Calculated properties

We ran r2SCAN on an In3PTe3(110) slab [No. 31] and found that its adsorption energy of the undissociated H2 molecule with the r²SCAN meta-GGA is -0.05 eV.
When CaCeReH6 [F-43m] is calculated with r2SCAN, the average volume per atom is 11.1 Å^3/atom.
We ran r2SCAN on Sc5Zr5Ga6 [No. 8] and found that its density ρ is 5.51 g/cm^3, its cohesive energy is 4.68 eV atom⁻¹ and its DOS(EF) is 0.756 per eV per atom.
We ran RPBE on a TbFe4Al8(111) slab [No. 139] (slab: large) and found that its DFT-RPBE adsorption energy E_ads of N is -0.69 eV, its DFT-RPBE adsorption energy E_ads of O is -1.45 eV and its RPBE adsorption energy difference E_ads(N) − E_ads(O) is 0.75 eV.
We ran r2SCAN on a LaCu(010) slab [No. 63] and found that its vacuum work function is 2.58 eV.
When MgOsO4 [P21/c] is calculated with r2SCAN, the largest site-resolved magnetic moment is 0.68 μ_B, the Js is 0.00 T, the magnitude of the spin polarization at the Fermi level is 0.00 % and the energetic preference for ferromagnetism over the lowest-lying alternative ordering is -55.5 meV per magnetic atom.
When Sc4SiTe3 [No. 166] is calculated with r²SCAN+rVV10, the incompressibility is 70 GPa.
We ran r2SCAN on a Ni5SiB(112) slab [No. 125] (no spin) and found that its surface energy per unit area is 2.46 J/m².